First-principles data

BaSr2Zr3O9 (P4/mmm) by GGA-PBE -> enthalpy of formation -3.27 eV per atom
Mn2STe (R-3m) by GGA-PBE (remark: doubtful: it includes the strain energy of another functional's geometry) -> enthalpy of formation -0.23 eV per atom